The (100) surface of HfPt2Si2 (I4/mmm) (3.9 Å film) was studied in r²SCAN, where its density of states N(E) averaged over approximately EF ± 0.2 eV equals 0.368 states/eV per atom.